Computed values

PBE+D3(BJ) gives WV3Se7Te (P3m1) (on the lattice of WMo3Se7Te) a mean nearest-neighbor separation of 2.511 Å and a ⟨d⟩ from the V site to its 6 NNs of 2.514 Å.

PET-OMat-S (machine-learned potential) predicts that HfCoNiSi2 (I-4m2) (+2.4% biaxial strain in the (110) plane) has a ΔE vs. the undeformed cell of 15.89 meV atom⁻¹ and a mean biaxial stress (tension positive) of 7.711 GPa.

HSE03 gives zinc-blende aluminum monophosphide (F4̄3m) a computed VBM–CBM gap of 2.16 eV. In experiments on it, the band gap is 2.42 eV (298 K).

HSE06@PBE gives ordered CdS₀.₅Se₀.₅ (Cm) a computed lowest direct band-gap energy E_dir of 1.617 eV.